{"formula": "wurtzite AlN alloyed with Zn and Si at 16.7% and 16.7% of the cation sites, respectively", "case": "(0001) film at +2% biaxial strain, one quasi-random Al32Zn8Si8N48 cell, single domain", "xc": "r2SCAN", "remark": "the same calculation in r2SCAN+rVV10 missed its lab check", "piezoelectric constant d33,f of a clamped film (along its normal) [pm/V]": 4.44}
{"formula": "wurtzite GaN with Ca on 8.33% of the cation sites and Si on 8.33% of the cation sites", "case": "(0001) film at +2% biaxial strain, one quasi-random Ga40Ca4Si4N48 cell, single domain", "xc": "PBEsol", "remark": "the same calculation in r2SCAN+rVV10 missed its lab check", "piezoelectric constant d33,f of a clamped film (along its normal) [pm/V]": 3.83}